Calculated properties

non-defect O atom near the interface of a-In2O3 with an a-HfO2 overlayer (0.0 Å into the amorphous HfO2 from interface 1, total charge +1, reaction: O-H → H on another O, sought towards the channel's middle) was studied in r2SCAN + harmonic transition-state theory (remark: one path at one site in one model; may include a change elsewhere in the stack; only H's modes are counted, with one too many at the saddle; no tunnelling; not checked against measurements), where its kinetic isotope effect on the forward rate, hydrogen over deuterium (at 125 °C) equals 1.1, its kinetic isotope effect on the forward rate, hydrogen over deuterium (at 400 °C) equals 1.1, its kinetic isotope effect on the reverse rate, hydrogen over deuterium (at 125 °C) equals 1.2 and its kinetic isotope effect on the reverse rate, hydrogen over deuterium (at 400 °C) equals 1.1.
Within r2SCAN+rVV10, a 5-atom Ru cluster on Mo(110) (unreacted with the surface) (remark: this method missed its lab check) is found to have an energy of the heaped or upright form less the flat-lying form of 1.95 eV.
Within r2SCAN on HSE06 geometries, a Zn–Cu defect pair (Zn_Si–Cu_i) in silicon (charge 0, spin 1/2, about Cs symmetry, nucleus: Si with 4 Si at 2.35 to 2.36 Å, 3.81 Å from the atom with the most spin, mean of 2 alike) is found to have a net spin on the atom (in its Voronoi cell) of 0.016 electrons.
the gas-phase reaction ZrCl4(PH3) → ZrCl4 + PH3 was studied in ωB97M(2)//PBE0-D3(BJ) (remark: not checked against measurements), where its bond dissociation enthalpy at 298 K equals 40.9 kJ/mol.
the gas-phase reaction Mo(CO)5 + SiH3OH → MoH(OSiH3)(CO)5 (second reactant: a molecular model of a lone silanol, in its smallest model; surface modeled: silica) was studied in PW6B95-D3(BJ)//ωB97X-D3(BJ) (remark: not checked against measurements), where its activation enthalpy at 298 K (from separated reactants, singlet path) equals 89.1 kJ/mol.
Within optB88-vdW//rev-vdW-DF2, Mo(PF3)6 adsorbed on Si-terminated tetragonal MoSi2(112) (remark: the same calculation in rev-vdW-DF2 missed its lab check on binding energies) is found to have a harmonic free energy of adsorption at 10 Pa (200 °C) of 0.72 eV, a harmonic free energy of adsorption at 10 Pa (300 °C) of 1.01 eV and a harmonic free energy of adsorption at 10 Pa (400 °C) of 1.29 eV.
the surface step RhCl(PF3)2* + B* → Rh(PF3)2* + BCl* on the (111) face of rhodium was studied in harmonic transition-state theory on RPBE//rev-vdW-DF2, where its log10 of the forward rate constant in s⁻¹ (200 °C, per site at unit coverages) equals 10.6, its log10 of the forward rate constant in s⁻¹ (300 °C, per site at unit coverages) equals 11.0, its log10 of the forward rate constant in s⁻¹ (400 °C, per site at unit coverages) equals 11.3 and its log10 of the backward rate constant in s⁻¹ (300 °C, per site at unit coverages) equals 2.4.
Within ωB97X-D3(BJ), gaseous SbF2Cl⁻ (doublet, anion of: chlorodifluoroantimony) is found to have a shortest Sb-F distance (center to ligand) of 1.935 Å, a longest Sb-F distance (center to ligand) of 2.034 Å, a Sb-Cl distance of 2.634 Å, a smallest Cl-Sb-F angle of 86 degrees, a largest Cl-Sb-F angle of 172 degrees and a F-Sb-F angle of 86 degrees.
Within ωB97M-V//ωB97X-D3(BJ), ScCl2(AsH3)⁻ formation by electron attachment to gas-phase ScCl3(AsH3) with loss of a neutral chlorine atom (remark: not checked against measurements; a ground state's spin is unsure) is found to have a thermochemical threshold energy at 0 K of 4.43 eV.
Within B2GP-PLYP-D3(BJ)//ωB97X-D3(BJ), the MnO3 + Cl⁺ + 2e⁻ channel in the electron ionization of gas-phase MnO3Cl (remark: not checked against measurements; the double hybrid and the other functionals disagree) is found to have a thermochemical threshold energy at 0 K of 16.69 eV.
orthorhombic La-Ni-In compound La11Ni4In9 (Cmmm, No. 65) (r²SCAN meta-GGA geometry, axes labelled b, a, c from longest to shortest) was studied in PBEsol + Boltzmann transport with a constant mean free path (remark: not checked against measurements), where its transverse orbital magnetoresistance Δρ/ρ (averaged over three axes, with field times mean free path at 100 T nm) equals 6.3 %, its transverse orbital magnetoresistance Δρ/ρ (averaged over three axes, with field times mean free path at 1000 T nm) equals 130 %, its longitudinal orbital magnetoresistance Δρ/ρ (averaged over three axes, with field times mean free path at 100 T nm) equals 2.7 % and its longitudinal orbital magnetoresistance Δρ/ρ (averaged over three axes, with field times mean free path at 1000 T nm) equals 29 %.
Within HSE06 hybrid DFT, one N atom replacing one O atom in amorphous In-Ga-Zn oxide (In:Ga:Zn atomic ratio 5:1:6) (O site originally coordinated by Ga (1.82 Å) and two In (2.15, 2.16 Å), EF at the CBM, referenced to ½N2 and ½O2) (remark: a learned potential made the glass; not checked against measurements, and a related check on crystals missed; a single hole may be bound too weakly; one site in one model; may include the glass's own relaxation) is found to have a formation energy (charge 0) of 4.44 eV.